According to revTPSS, Sr2Ag3In (Cm) has a calculated density of 6.58 g/cm^3 and a density of states at the Fermi energy of 0.64 per eV per atom.